Calculated properties

At the HSE06-D3(BJ)//r²SCAN+rVV10 level, the etch step (*O)3SiF + Cl2(g) → (*O)2SiClF + *OCl (Cl2 breaking the Si-O back bond) on amorphous SiO₂ with 4.1×10¹⁴ F atoms/cm² (site with one Si atom initially bonded to one F (1.56 Å) and three O (1.61, 1.62, 1.63 Å), 1.45 nm² surface cell) (remark: not checked against measurements; one patch of a glass that a learned potential made; one site of one small amorphous model; the surface is metastable, as it has a lower form) shows a binding energy of the reactant on the surface before reaction (negative if bound) of -0.39 eV, a reaction energy ΔE_r from the isolated reactants to the product of 0.21 eV and a ΔE (separated reactants → product, best site) of 0.06 eV.
At the PBEsol ΔSCF on r²SCAN+rVV10 geometries level, an N atom (in C6H18N3Si; bonded to 2 C and Si, and to Ta of the surface; one of 2 alike) of reacted SiH(NMe2)3 (split into C6H18N3Si (on Ta) and H (on Ta)) on adsorbate-free Ta (110) facet (areal coverage of 0.81 per square nanometer) (remark: its lab check passed, but had no case like this; other products may be lower) shows a N 1s core-level binding energy (CLBE, Fermi-level reference, aligned to one measured peak) of 399.22 eV.
According to G0W0@ωB97X-D3(BJ)//ωB97X-D3(BJ), gaseous SbCl3(PH3) (name: trichloro(phosphine)antimony) (remark: not checked against measurements) has a negative of the energy of occupied level 8 relative to vacuum, counted from the highest, degenerate levels grouped of 14.4 eV, a negative of the energy of occupied level 9 relative to vacuum, counted from the highest, degenerate levels grouped of 14.4 eV, a negative of the energy of occupied level 10 relative to vacuum, counted from the highest, degenerate levels grouped of 18.1 eV, a negative of the energy of occupied level 11 relative to vacuum, counted from the highest, degenerate levels grouped of 21.5 eV, a negative of the energy of occupied level 12 relative to vacuum, counted from the highest, degenerate levels grouped of 24.6 eV and a negative of the energy of occupied level 13 relative to vacuum, counted from the highest, degenerate levels grouped of 25.7 eV.
At the rev-vdW-DF2 level, the transition state for diffusion of P into the Si-terminated ZrSi2(021) surface (axes c < a < b, 1.6 P atoms/nm², between its most stable site on the surface and that up to 2.58 Å deep) (remark: the saddle leads to a state with a displaced host atom) shows a maximum host-atom displacement of 1.22 Å and an elastic strain energy stored in the host lattice of 2.99 eV.
According to r²SCAN, interstitial N paired with Al substituting for Rh in Rh (Fm-3m) (3.38 Å pair in a 108-site cell, 3 host atoms common to both first shells, N–Rh coordination number 6) has a change in relaxation volume upon pair formation of -0.1 Å3, a maximum host-atom displacement of 0.11 Å, an Al Bader charge of 2.06 e, a closest Al-Rh contact of 2.64 Å, an off-center displacement of Al of 0.06 Å and a N Bader charge of -0.88 e.
At the ωB97M-V//r²SCAN+rVV10 level, the reaction Sn(acnac)* + 3 F* → Sn vacancy + SnF3(acnac)(g) (acnac = 4-iminopent-2-en-2-olate) at a top Sn atom (originally bonded to 6 F) on SnF4(001) (1.65 nm² cell) (remark: not checked against measurements) shows an energy cost of releasing the etch product from the surface into the gas phase of 4.47 eV.
According to r²SCAN, a silicon–antimony defect pair (Si_Ge–Sb_Ge) in diamond-cubic Ge (Fd-3m) (defect charge +1, lattice constants taken from experiment) has a ⟨q_Bader⟩ over 3 Ge atoms at 3.0 Å from the defect centre of -0.07 e, a ⟨q_Bader⟩ over 3 Ge atoms at 3.3 Å from the defect centre of 0.00 e, a ⟨q_Bader⟩ over 5 Ge atoms at 4.2 Å from the defect centre of 0.01 e, a ⟨q_Bader⟩ over 2 Ge atoms at 4.3 Å from the defect centre of 0.01 e, a ⟨q_Bader⟩ over 3 Ge atoms at 5.0 Å from the defect centre of 0.00 e and a ⟨q_Bader⟩ over 3 Ge atoms at 5.2 Å from the defect centre of 0.01 e.
According to r²SCAN, the 180° polarization domain wall on the (110) plane of orthorhombic Hf₀.₇₅Zr₀.₂₅O₂ (space group No. 29, Pca2_1) (a twin that exchanges a and b, by the operation (b,-a,-c), cations ordered with one Zr in each 12-atom cell) (remark: not checked against measurements; the cell's two walls differ) has a domain wall energy density of 528.2 mJ/m² and a barrier to translate the whole wall by one step with each O remaining in its original cation tetrahedron of 100.3 mJ/m².
According to r²SCAN ΔSCF on r²SCAN+rVV10 geometries, a Si atom (bonded to 3 H, and to O of the surface) of intact adsorbed SiH3Cl on clean (0001) face of Al₂O₃ in the alpha phase (areal coverage of 0.73 per square nanometer) (remark: its lab check passed, but had no case like this; partly dissociated, with a bond stretched by over 18%; at best metastable, as a reacted form is lower; a bond of the surface opens) has a Si 2p3/2 binding energy (referenced to the vacuum level of the adsorbate-free surface, calibrated to one measured line) of 107.52 eV.
At the r²SCAN level, Mo interstitial at the perfect 60° dislocation in Si (Fd-3m) (Burgers vector 1/2⟨110⟩, line along ⟨110⟩, glide plane (111), core structure: glide set, with a 5/7 ring and its core atoms paired along the line, one defect per 15.4 Å of line) shows a distance between Mo and its closest neighboring atom at the core, charge 0 of 2.32 Å, a q_Löwdin(Mo) at the dislocation core, defect charge q = 0 of 0.14 e, a distance from the dislocation core center to the most stable site, q = 0 of 4.0 Å and an excess Voronoi volume of its most stable site in the clean dislocation core, for charge state 0 of -0.6 %.
At the DD-PBE0 on HSE06 geometries level, a lithium–boron defect pair (Li_Ga–B_Ga) in wurtzite GaN (P6₃mc) (charge -1, spin 1/2, about C1 symmetry, nucleus: Ga with 4 N at 1.94 to 2.00 Å, 3.27 Å from the atom with the most spin) (remark: the sign means little, as η is near 1) shows a ⁶⁹Ga quadrupolar coupling constant C_Q of 6.81 MHz.
At the r²SCAN+rVV10 level, a Cl atom (in ClSi; bonded to Si, and to Ta of the surface) of reacted SiCl2 (split into ClSi (on N and Ta) and Cl (on Ta)) on adsorbate-free cubic-phase TaN(100) with structural distortion (areal coverage of 0.65 per square nanometer) (remark: the thin slab distorts; the surface is metastable, as it has a lower form; includes a rearrangement of the slab; other products may be lower) shows a Cl-Si bond distance of 2.26 Å, a Cl–Ta(surf) bond length of 2.62 Å and a height above the topmost non-hydrogen atom of the adsorbate-free surface of 1.9 Å.